Computed values

When orthorhombic hafnium zirconium titanium silicide (HfZrTi2Si4) in No. 47 (at p = 6 GPa) is calculated with r2SCAN, the density of states within about 0.2 eV of the Fermi energy is 0.462 states/eV per atom.
When hexagonal SbTaC2 in No. 186 is calculated with PET-OMat-S (machine-learned potential) (remark: without LO-TO splitting), the maximum zone-center phonon frequency (no LO-TO splitting) is 709 cm-1.
We ran r2SCAN on trigonal copper scandium aluminum oxide (Cu2ScAlO4) in No. 164 (remark: without LO-TO splitting) and found that its maximum zone-center phonon frequency (no LO-TO splitting) is 771 cm-1.
When Sr in Im-3m (+1.6% biaxial strain in the (001) plane) is calculated with PET-MAD-S 1.6 (machine-learned potential), the energy relative to the unstrained structure is 0.385 meV/atom and the average of the two in-plane principal stresses (tension taken as positive) is 0.095 GPa.
When hexagonal niobium chromium aluminum carbide (NbCrAlC) in No. 187 (+2.4% isotropic strain within the (11-20) plane) is calculated with r2SCAN, the density of states within about 0.2 eV of the Fermi energy is 0.661 states/eV per atom, the energy relative to the unstrained structure is 17.08 meV/atom and the average of the two in-plane principal stresses (tension taken as positive) is 8.663 GPa.
When hcp Ir in P63/mmc is calculated with LAK, the density of states within about 0.2 eV of the Fermi energy is 1.161 states/eV per atom and the average electron speed at the Fermi level is 5.404 10⁵ m/s.
When cubic intermetallic Ag2MnSn in No. 225 is calculated with PBEsol, the formation energy from the elements is 0.17 eV atom⁻¹.
We ran PBEsol on an isolated sheet of HfSSe and found that its CBM depth below vacuum is 5.74 eV.
When trigonal ZnCdSSe in No. 156 is calculated with GLLB-SC, the electron effective mass m* is 0.14 m₀.
When trigonal Sn2S3Se in No. 156 (at p = 1 GPa) is calculated with PBE+D3(BJ) (remark: doubtful), the static εr is 17.2.
When orthorhombic PbSrPI in No. 25 is calculated with LDA (remark: doubtful: it includes the strain energy of another functional's geometry), the formation energy from the elements is -0.67 eV atom⁻¹.
We ran PET-MAD-S 1.6 (machine-learned potential) on monoclinic La5N4P in No. 12 and found that its Hill-averaged shear modulus GH is 53.96 GPa and its VRH Young's modulus is 136.2 GPa.
When WMoN2 in P-3m1 is calculated with PET-OMAD-S (machine-learned potential), the bulk modulus B is 359 GPa.
We ran AM05 on tetragonal calcium palladium phosphide (CaPd2P2) in No. 139 and found that its density of states within about 0.2 eV of the Fermi energy is 0.352 states/eV per atom.
When tetragonal intermetallic LuPtCd2 in No. 123 (same cell size and shape as LuPtIn2) is calculated with PBE, the density of states within about 0.2 eV of the Fermi energy is 0.571 states/eV per atom and the average electron speed at the Fermi level is 6.059 10⁵ m/s.
We ran PBEsol on InScZnO4 in R3m (-0.8% biaxial strain in the (11-20) plane) and found that its a-axis length is 3.387 Å, its unit cell dimension c is 26.22 Å, its crystallographic density Dx is 5.485 g/cc, its mean nearest-neighbor separation is 2.021 Å, its shortest O–neighbor distance in the first coordination shell is 1.962 Å and its longest O–X distance (X = first-shell neighbor) is 2.238 Å.